Relaxed structures from a DFT study of the aqueous equilibrium [La(SO4)(H2O)8]⁺ + SO4²⁻ ⇌ [La(SO4)2(H2O)7]⁻ + H2O; ligand, in any protonation state: sulfate

They can include metastable forms and fragments. Learned potentials proposed many of the starting structures.

A dissolved species (14 H, 1 La, 15 O and 2 S atoms, charge -1, singlet), relaxed in B3LYP-D4 in a continuum of water:
32
pbc="F F F"
La -0.174 -0.019 0.002
O 1.531 -1.812 -0.627
S 2.381 -1.945 -1.861
O 3.02 -0.61 -2.104
O 1.485 -2.278 -3
O 3.402 -2.98 -1.662
O 0.365 -0.204 2.464
S 0.004 0.55 3.716
O -1.476 0.467 3.889
O 0.697 -0.039 4.87
O 0.404 1.975 3.528
O 2.389 0.766 0.278
O -0.03 2.46 0.92
O 0.843 1.061 -2.254
O -1.11 -2.397 0.811
O -2.03 1.366 -1.317
O -2.45 0.256 1.397
O -0.986 -1.507 -2.096
H 2.84 0.378 -0.504
H 2.501 1.725 0.194
H 0.132 2.41 1.901
H -0.853 2.96 0.816
H 1.684 0.567 -2.407
H 0.305 0.904 -3.044
H -1.443 -2.85 0.02
H -1.89 -2.271 1.374
H -2.924 0.99 -1.27
H -1.862 1.496 -2.263
H -2.934 1.068 1.184
H -2.201 0.344 2.356
H -1.459 -0.998 -2.772
H -0.161 -1.832 -2.539

A dissolved species (12 H, 1 La, 14 O and 2 S atoms, charge -1, singlet), relaxed in B3LYP-D4 in a continuum of water:
29
pbc="F F F"
La 0.217 -0.069 -0.062
O -1.298 1.892 0.379
S -1.157 3.233 1.051
O -2.431 3.96 0.984
O -0.078 3.985 0.347
O -0.754 2.992 2.467
O -1.989 -1.165 -0.57
S -2.444 -2.567 -0.89
O -3.902 -2.589 -1.066
O -1.751 -2.997 -2.138
O -2.03 -3.449 0.238
O 0.667 -1.855 -1.948
O -0.206 1.079 -2.418
O 0.181 -2.342 1.279
O 2.733 -0.766 0.268
O 0.413 0.573 2.471
O 1.755 2.083 -0.142
H 1.328 -2.524 -1.715
H -0.176 -2.356 -2.12
H -0.201 2.049 -2.41
H 0.391 0.825 -3.139
H -0.635 -2.839 0.998
H 0.091 -2.203 2.234
H 2.935 -1.712 0.191
H 3.386 -0.317 -0.292
H 1.308 0.6 2.844
H 0.036 1.486 2.593
H 1.18 2.88 0.013
H 2.432 2.113 0.551

A dissolved species (16 H, 1 La, 16 O and 2 S atoms, charge -1, singlet), relaxed in B3LYP-D4 in a continuum of water:
35
pbc="F F F"
La -0.063 0.027 -0.029
O -2.063 0.917 1.382
S -2.801 0.287 2.533
O -4.018 1.049 2.832
O -3.139 -1.113 2.117
O -1.885 0.247 3.703
O 1.434 0.765 -2.065
S 2.751 0.207 -2.53
O 3.317 1.058 -3.582
O 3.652 0.168 -1.333
O 2.517 -1.179 -3.015
O -0.687 -2.162 1.393
O 0.18 -1.951 -1.811
O 2.184 1.611 0.636
O 2.17 -1.392 0.371
O -0.506 2.705 0.014
O -2.514 -1.073 -0.637
O -1.214 0.991 -2.336
O 0.594 0.21 2.559
H -0.087 -2.276 2.146
H -1.572 -1.982 1.789
H -0.542 -1.924 -2.457
H 1.003 -1.772 -2.333
H 2.834 1.284 -0.022
H 1.903 2.478 0.307
H 2.427 -1.275 1.298
H 2.878 -0.947 -0.155
H -1.282 2.626 0.599
H -0.87 2.947 -0.853
H -2.935 -1.171 0.245
H -2.438 -1.976 -0.982
H -1.735 0.305 -2.78
H -0.341 0.985 -2.776
H -0.23 0.283 3.102
H 1.075 1.043 2.669

A dissolved species (10 H, 1 La, 13 O and 2 S atoms, charge -1, singlet), relaxed in B3LYP-D4 in a continuum of water:
26
pbc="F F F"
La 0.152 -0.013 0.25
O 1.193 -1.267 2.318
S -0.074 -1.519 3.093
O -1.17 -1.262 2.088
O -0.18 -0.52 4.185
O -0.131 -2.888 3.604
O -1.895 -0.409 -1.113
S -2.406 0.063 -2.452
O -1.386 -0.29 -3.48
O -3.69 -0.583 -2.745
O -2.554 1.545 -2.383
O 0.468 -2.529 -0.465
O 2.589 0.961 0.332
O 0.991 -0.01 -2.259
O -0.075 1.588 2.372
O -0.671 2.329 -0.629
H 3.091 0.756 1.137
H -0.081 1.042 3.193
H -1.37 2.171 -1.32
H 0.179 -0.109 -2.826
H 1.14 -3.039 0.014
H 3.181 0.733 -0.403
H 0.008 2.872 -1.058
H 0.652 -2.681 -1.406
H 0.643 2.23 2.484
H 1.397 0.827 -2.531

A dissolved species (12 H, 1 La, 14 O and 2 S atoms, charge -1, singlet), relaxed in B3LYP-D4 in a continuum of water:
29
pbc="F F F"
La 0.353 -0.079 -0.038
O 1.575 -0.376 2.241
S 2.798 -1.135 1.793
O 2.809 -0.957 0.298
O 2.617 -2.574 2.104
O 4.013 -0.595 2.406
O -1.009 2.011 0.51
S -2.471 2.278 0.272
O -3.253 1.399 1.182
O -2.758 1.9 -1.151
O -2.771 3.694 0.504
O -0.15 1.53 -2.216
O 0.337 -2.718 0.477
O 1.213 -1.197 -2.278
O -1.921 -0.714 -1.256
O 2.059 1.953 0.007
O -1.532 -0.636 1.764
H -1.184 -0.559 2.666
H -1.078 1.801 -2.042
H -0.463 -2.941 0.977
H 1.676 -2.036 -2.131
H -2.42 0.136 -1.318
H 1.873 2.654 -0.637
H -2.488 -1.312 -0.746
H 2.971 1.674 -0.173
H -0.182 1.042 -3.053
H -2.227 0.066 1.682
H 1.086 -2.912 1.087
H 0.524 -1.399 -2.931

A dissolved species (14 H, 1 La, 15 O and 2 S atoms, charge -1, singlet), relaxed in B3LYP-D4 in a continuum of water:
32
pbc="F F F"
La 0.408 0.477 -0.15
O -0.54 -0.139 -2.429
S -1.198 -1.424 -2.864
O -1.429 -1.397 -4.314
O -2.473 -1.561 -2.113
O -0.272 -2.539 -2.493
O -0.399 -0.013 2.295
S -1.519 -0.808 2.925
O -1.369 -2.227 2.499
O -2.807 -0.265 2.414
O -1.439 -0.686 4.387
O 2.044 -1.035 -1.682
O 0.358 2.521 1.61
O -2.219 0.402 -0.142
O 2.596 1.882 -0.681
O 0.058 -2.076 0.223
O -0.338 2.7 -1.44
O 2.258 -0.353 1.643
H 1.411 -1.682 -2.066
H 2.67 -1.568 -1.168
H -0.071 1.973 2.296
H -0.281 3.219 1.4
H -2.469 -0.309 -0.776
H -2.567 0.136 0.746
H 3.404 1.359 -0.803
H 2.825 2.547 -0.012
H -0.224 -2.531 -0.597
H -0.561 -2.292 0.963
H -0.719 2.453 -2.299
H 0.39 3.305 -1.652
H 2.877 0.339 1.923
H 1.596 -0.41 2.359

A dissolved species (10 H, 1 La, 13 O and 2 S atoms, charge -1, singlet), relaxed in B3LYP-D4 in a continuum of water:
26
pbc="F F F"
La -0.047 -0.125 0.042
O -1.815 1.17 1.2
S -1.879 2.051 2.427
O -1.449 1.232 3.594
O -0.927 3.178 2.223
O -3.25 2.544 2.605
O -1.593 -0.88 -1.758
S -1.462 -1.7 -3.021
O -1 -3.06 -2.629
O -2.758 -1.761 -3.706
O -0.433 -1.046 -3.879
O 0.365 -2.69 -0.336
O 0.118 -0.705 2.583
O 0.786 2.339 0.335
O 1.196 0.31 -2.223
O 2.518 -0.424 0.58
H 3.112 -0.126 -0.128
H 1.291 -2.965 -0.415
H -0.413 -0.03 3.087
H 0.238 2.763 1.051
H 1.272 1.244 -2.47
H 1.711 2.455 0.598
H -0.077 -2.958 -1.186
H 2.841 0.014 1.384
H 1 -0.711 2.984
H 0.657 -0.121 -2.941

A dissolved species (8 H, 1 La, 12 O and 2 S atoms, charge -1, singlet), relaxed in B3LYP-D4 in a continuum of water:
23
pbc="F F F"
La -0.209 0.067 -0.182
O -2.224 0.044 1.442
S -2.47 1.528 1.563
O -3.897 1.842 1.487
O -1.864 2.019 2.823
O -1.712 2.11 0.397
O -0.489 -2.434 -0.833
S 0.37 -3.059 0.238
O 0.54 -1.951 1.247
O -0.276 -4.23 0.83
O 1.695 -3.393 -0.336
O -0.777 0.029 -2.759
O 0.999 2.176 -1.187
O 2.214 -0.72 -0.931
O 0.68 1.13 2.077
H -0.354 0.717 -3.297
H -0.594 -0.806 -3.219
H 1.967 2.176 -1.112
H 0.714 3.013 -0.786
H 2.273 -1.7 -0.844
H 2.45 -0.521 -1.85
H -0.092 1.503 2.566
H 1.06 0.46 2.667

A dissolved species with 12 outer waters (38 H, 1 La, 27 O and 2 S atoms, charge -1, singlet), relaxed in B3LYP-D4 in a continuum of water:
68
pbc="F F F"
La 0.162 -0.007 -0.232
O 2.271 -1.468 -0.735
S 3.182 -1.521 -1.927
O 3.479 -0.101 -2.308
O 2.44 -2.189 -3.034
O 4.411 -2.241 -1.599
O 0.791 0.074 2.253
S 0.23 0.559 3.553
O -1.119 -0.074 3.722
O 1.116 0.159 4.654
O 0.082 2.033 3.478
O 2.533 1.321 0.035
O -0.273 2.483 0.706
O 1.016 1.28 -2.479
O -0.289 -2.406 0.648
O -1.892 0.768 -1.721
O -2.135 0.012 1.173
O -0.195 -1.683 -2.361
H 3.079 0.932 -0.678
H 2.354 2.234 -0.268
H -0.042 2.475 1.662
H -1.241 2.663 0.699
H 1.903 0.885 -2.629
H 0.47 1.026 -3.254
H -0.967 -2.87 0.107
H -0.506 -2.584 1.598
H -2.634 0.147 -1.543
H -1.697 0.681 -2.668
H -2.533 0.915 1.134
H -1.914 -0.124 2.123
H -0.498 -1.147 -3.123
H 0.694 -2.011 -2.632
O 3.869 0.862 -4.861
H 3.807 0.529 -3.935
H 3.665 1.807 -4.799
O 3.056 -1.507 1.941
H 2.352 -0.852 2.14
H 2.921 -1.66 0.982
O 1.834 -2.604 4.248
H 1.644 -1.686 4.537
H 2.329 -2.468 3.411
O -0.799 -2.833 3.294
H 0.119 -2.914 3.644
H -1.041 -1.909 3.519
O 1.752 -0.887 -5.394
H 1.98 -1.41 -4.592
H 2.436 -0.18 -5.384
O -2.969 2.616 1.138
H -3.734 3.056 0.739
H -2.92 2.904 2.09
O -2.079 -3.374 -1.27
H -1.425 -2.88 -1.816
H -2.775 -2.702 -1.098
O -3.664 -1.145 -0.732
H -3.255 -0.854 0.119
H -4.622 -1.057 -0.617
O -2.461 3.184 3.716
H -2.905 2.489 4.252
H -1.537 2.852 3.656
O 1.384 3.705 -1.137
H 0.732 3.471 -0.44
H 1.235 3.004 -1.807
O -3.252 0.913 5.14
H -4.03 0.44 4.807
H -2.485 0.495 4.683
O -0.542 0.14 -4.457
H 0.259 -0.217 -4.936
H -1.158 0.451 -5.137

A dissolved species with 12 outer waters (38 H, 1 La, 27 O and 2 S atoms, charge -1, singlet), relaxed in B3LYP-D4 in a continuum of water:
68
pbc="F F F"
La -0.167 0.008 -0.175
O 1.806 -1.481 -0.921
S 2.422 -1.882 -2.23
O 2.791 -0.653 -2.974
O 1.395 -2.646 -3
O 3.604 -2.723 -1.973
O 0.524 -0.199 2.289
S 0.118 0.389 3.606
O -1.323 0.085 3.825
O 0.937 -0.198 4.68
O 0.323 1.862 3.531
O 2.15 1.275 0.088
O -0.533 2.431 0.963
O 0.668 1.002 -2.541
O -0.694 -2.444 0.68
O -2.227 1.138 -1.453
O -2.416 -0.051 1.295
O -1.045 -1.643 -2.124
H 2.767 0.971 -0.594
H 2.059 2.252 -0.042
H -0.203 2.365 1.891
H -1.494 2.621 1.056
H 1.5 0.514 -2.766
H 0.031 0.744 -3.247
H -0.046 -2.909 1.276
H -0.843 -3.046 -0.063
H -2.899 0.424 -1.372
H -2.055 1.202 -2.405
H -2.836 0.84 1.268
H -2.137 -0.155 2.234
H -1.268 -1.086 -2.902
H -0.262 -2.161 -2.423
O 1.11 3.688 -2.891
H 0.927 2.719 -2.813
H 0.29 4.073 -3.234
O 0.568 -2.928 4.915
H -0.358 -3.062 5.166
H 0.681 -1.949 4.876
O -3.092 2.224 4.179
H -2.473 2.9 4.535
H -2.52 1.427 4.096
O 1.494 3.932 -0.166
H 0.653 3.588 0.211
H 1.335 3.96 -1.139
O -1.112 -0.012 -4.361
H -0.528 -0.597 -4.913
H -1.739 0.415 -4.963
O -3.599 -1.278 -0.899
H -3.295 -1.048 0.004
H -2.81 -1.681 -1.311
O 0.693 -1.686 -5.468
H 0.992 -2.075 -4.609
H 0.346 -2.434 -5.978
O -0.93 3.769 5.053
H -0.782 4.611 4.597
H -0.407 3.107 4.541
O 1.116 -3.66 2.284
H 0.883 -3.453 3.22
H 1.853 -3.037 2.08
O 2.862 -1.595 1.636
H 2.167 -1.006 1.998
H 2.656 -1.594 0.675
O -3.226 2.567 1.51
H -4.003 3.044 1.184
H -3.282 2.557 2.504
O 4.661 -4.074 -4.151
H 3.954 -4.66 -4.461
H 4.267 -3.601 -3.382

A dissolved species with 12 outer waters (36 H, 1 La, 26 O and 2 S atoms, charge -1, singlet), relaxed in B3LYP-D4 in a continuum of water:
65
pbc="F F F"
La 0.618 -0.082 -0.127
O 1.132 1.321 2.23
S 2.137 0.376 2.833
O 2.353 -0.657 1.757
O 1.581 -0.278 4.028
O 3.395 1.075 3.132
O -0.848 1.907 0.177
S -2.115 2.555 -0.268
O -3.157 2.305 0.757
O -2.506 1.934 -1.576
O -1.887 3.999 -0.451
O 0.334 1.492 -2.387
O 0.705 -2.719 0.333
O 1.567 -1.305 -2.277
O -1.625 -0.639 -1.433
O 2.891 1.077 -0.819
O -1.142 -0.895 1.747
H -0.74 -1.558 2.355
H -0.618 1.669 -2.504
H -0.044 -3.224 -0.065
H 2.19 -1.995 -1.956
H -2.074 0.226 -1.582
H 2.813 1.555 -1.658
H -2.244 -1.167 -0.871
H 3.388 1.682 -0.201
H 0.632 1.099 -3.221
H -1.405 -0.127 2.311
H 1.527 -3.053 -0.09
H 0.817 -1.812 -2.671
O 4.511 -1.098 0.164
H 3.854 -0.969 0.887
H 4.245 -0.399 -0.463
O 0.785 4.171 -1.342
H 0.835 3.295 -1.773
H -0.159 4.237 -1.076
O 4.172 2.642 0.954
H 4.058 2.073 1.748
H 3.421 3.277 1.041
O -5.021 1.049 -2.265
H -4.127 1.419 -2.075
H -4.876 0.387 -2.956
O 0.382 -2.733 3.135
H 0.915 -1.994 3.495
H 0.691 -2.844 2.21
O 1.749 3.907 1.271
H 1.454 3.029 1.598
H 1.408 3.968 0.348
O -0.752 -2.559 -3.165
H -0.928 -3.262 -2.507
H -1.178 -1.781 -2.738
O -3.183 -2.015 0.359
H -3.9 -1.331 0.362
H -2.512 -1.66 0.992
O -4.904 0.126 0.376
H -4.279 0.847 0.614
H -5.099 0.322 -0.568
O -1.498 -3.949 -0.774
H -2.233 -3.397 -0.427
H -1.705 -4.859 -0.512
O 3.132 -3.15 -0.935
H 3.764 -2.495 -0.537
H 3.66 -3.9 -1.246
O -1.593 1.447 3.093
H -2.112 1.843 2.364
H -0.655 1.594 2.848

A dissolved species with 12 outer waters (36 H, 1 La, 26 O and 2 S atoms, charge -1, singlet), relaxed in B3LYP-D4 in a continuum of water:
65
pbc="F F F"
La 0.214 -0.504 -0.12
O 1.218 -0.81 2.274
S 2.362 -1.759 2.053
O 2.556 -1.743 0.566
O 1.972 -3.113 2.495
O 3.568 -1.287 2.747
O -1.101 1.694 0.308
S -2.528 2.044 -0.014
O -3.416 1.316 0.917
O -2.789 1.629 -1.417
O -2.706 3.509 0.138
O -0.19 1.061 -2.325
O -0.104 -3.113 0.305
O 1.25 -1.695 -2.216
O -2.085 -1.136 -1.383
O 2.011 1.288 0.031
O -1.814 -0.773 1.707
H -1.474 -0.575 2.613
H -1.12 1.35 -2.204
H -1.053 -3.301 0.473
H 1.761 -2.503 -1.966
H -2.604 -0.311 -1.484
H 1.891 2.128 -0.474
H -2.602 -1.749 -0.817
H 2.78 1.376 0.644
H -0.133 0.729 -3.255
H -2.468 -0.058 1.518
H 0.387 -3.456 1.073
H 0.51 -2 -2.794
O -0.624 -0.022 4.09
H -0.643 0.928 3.818
H 0.189 -0.354 3.65
O -1.019 -2.188 -3.667
H -1.553 -1.875 -2.898
H -1.357 -3.066 -3.899
O 4.074 1.3 1.832
H 4.944 1.322 1.405
H 3.993 0.389 2.198
O -0.446 2.487 2.94
H -1.13 3.184 3.046
H -0.576 2.185 2.015
O -2.53 4.384 2.784
H -2.205 5.297 2.771
H -2.646 4.145 1.836
O 1.321 3.303 -1.659
H 0.754 2.582 -2.018
H 0.692 3.926 -1.225
O 2.671 -0.216 -4.058
H 3.273 -0.809 -4.532
H 2.274 -0.769 -3.344
O 2.831 -3.72 -1.24
H 2.31 -4.499 -0.991
H 2.815 -3.137 -0.444
O 0.027 0.101 -4.892
H -0.36 -0.768 -4.656
H 0.998 -0.026 -4.794
O -0.458 5.024 -0.392
H -1.279 4.506 -0.222
H -0.736 5.752 -0.967
O -0.458 -3.323 3.92
H 0.391 -3.218 3.44
H -0.796 -2.418 4.008
O -2.835 -2.955 0.579
H -3.573 -3.458 0.952
H -2.624 -2.23 1.219
